Computed values

Compound	System	Functional	Remark	Continuum solvation contribution to ΔG‡ at 25 °C [kJ mol⁻¹]	ΔZPVE term in ΔG‡ (25 °C) [kJ mol⁻¹]	Thermal enthalpy part of the Gibbs energy barrier at 25 °C [kJ mol⁻¹]	Activation entropy term −TΔS‡ at 25 °C [kJ mol⁻¹]
Ti-N scission by HF2⁻ at an oxidized Ti nitride surface (aqueous, cluster model Ti(OH)3-NHTi(OH)3)	pathway with the entering group first bound to the metal, at 1 M etchant with 3 more explicit waters	ωB97M-V/SMD//B3LYP-D4	this method missed its lab check; the metal has fewer neighbors than in many solids, so may react far more easily than its film; the metal may hold too few waters; ωB97M-V's barriers on metals are below measured ones; forms with a further bridge, which can be much lower, were left out	43.8	-2.6	-2.3	3.7